First-principles data

B2 RuAl (Pm-3m), (110) surface, 10.6 Å film by RPBE => vacuum work function 4.60 eV
Fe3Ge (Pm-3m), (111) surface, 6.3 Å film by LDA => magnetic moment 1.74 μ_B/atom
(010) monoclinic BiSbSeTe₂ surface (Cm, #8), film thickness 4.2 Å by PET-MAD-S 1.6 (machine-learned potential) => surface energy per unit area 0.19 J/m^2
cubic ordered Zn₀.₂₅Cd₀.₇₅Se (P4̄3m, #215) by PBE+D3(BJ) => cell volume per atom 26.7 Å^3/atom